Computed values

We ran DFT-r2SCAN on an In atom (bonded to 5 O; to 6 O without the defect; 2.23 Å from the defect) at an O vacancy (charge +2; the missing O was bonded to 3 In; nearest metals In at 2.2 Å, In at 2.3 Å, In at 2.6 Å, Ga at 3.3 Å and Zn at 3.7 Å) in amorphous InGaZnO4 of low density (4.75 g/cm³) (remark: not checked against measurements; a learned potential made the glass; includes a lasting rearrangement of the glass; without the cell's charged background, about 0.2 eV higher per unit of positive charge; with the core hole its sign may differ) and found that its initial-state ΔBE(In 1s) vs. the In mean in the defect-free film is 0.21 eV and its In 1s BE shift (initial state only, same atom, defective minus pristine) is 0.80 eV.